DFT results

| Crystal | Space group | Functional | Atomic volume [Å³ per atom] |
|---|---|---|---|
| Al<sub>3</sub>Si<sub>2</sub> | Pmma | DFT-PBEsol | 18 |
| half-Heusler ScPdSb | F-43m | optB86b-vdW | 21 |
| AgPb<sub>2</sub>Cu<sub>2</sub>(AsO<sub>4</sub>)<sub>3</sub> | I4<sub>1</sub>/a | DFT-r2SCAN | 13 |
| CaPb<sub>3</sub>Te<sub>4</sub> | Pm-3m | r2SCAN+rVV10 | 34 |